Simulation summary

Compound; Space group; Functional; Formation energy per atom [eV/atom]
C8H9BrN2O3; P-1, triclinic; r²SCAN+D4; -0.38